Computed values

TaNb2VIr4Ge4 (Pmm2), element: Ir; r2SCAN, calibrated; δIS(¹⁹³Ir): 1.29 mm/s